When InLiPI [R3m, no. 160] is calculated with r2SCAN meta-GGA, the theoretical direct band gap is 1.306 eV.
When W2MnSi [Fm-3m, no. 225] is calculated with LAK (remark: not the ground state), the theoretical Eg is 0.00 eV.
When ZnPbSSe [P3m1, no. 156] (+3% strain applied along the [0001] axis) is calculated with rev-vdW-DF2, the strain averaged over the two transverse directions is -0.112 %.
We ran rSCAN on ordered Ga0.25Al0.75P0.5As0.5 [R3m, no. 160] and found that its ΔEf is -0.65 eV atom⁻¹.
We ran DFT (PBEsol) on Ni2IrTiSi8 [Cmmm, no. 65] and found that its cell volume per atom is 14.2 Å^3/atom.
When FeLiF4 [Cmmm, no. 65] is calculated with DFT (PBE) (remark: not the ground state), the net spin moment is 0.83 Bohr magnetons per atom.
We ran DFT (PBE) on InMn2Y2 [P4/mbm, no. 127] and found that its unit-cell parameter a is 7.356 Å and its length of lattice vector c is 4.071 Å.
We ran DFT (PBEsol) on magnesium germanium nitride [I-42d, no. 122] and found that its cell volume per atom is 11.8 Å^3/atom.
We ran DFT-LDA on Hf2LaNaO6 [P4/mmm, no. 123] (remark: doubtful: it includes the strain energy of another functional's geometry) and found that its ΔEf is -3.54 eV atom⁻¹.
When SnSi3CGe3 [Amm2, no. 38] (-1% strain applied along the [010] axis) is calculated with PW91+SOC, the D(E) averaged from about 0.2 eV below to about 0.2 eV above EF is 0.240 states/eV per atom.
We ran PBE+D3(BJ) on ordered ScTe0.5Se0.5 [P3m1, no. 156] (-0.75% strain applied along the [1-100] axis) and found that its unit-cell parameter a is 3.824 Å, its length of lattice vector c is 22.43 Å, its crystallographic density Dx is 5.177 g/cm³, its mean distance to the closest neighbouring atom is 2.764 Å, its shortest center-to-vertex distance in the Te coordination polyhedron is 2.795 Å and its maximum distance from Te to its first-shell neighbors is 2.911 Å.
When ordered Hf0.5Ti0.5Si [P21/m, no. 11] (+2% strain along [010], no Poisson relaxation) is calculated with BLYP, the D(E) averaged from about 0.2 eV below to about 0.2 eV above EF is 0.263 states/eV per atom.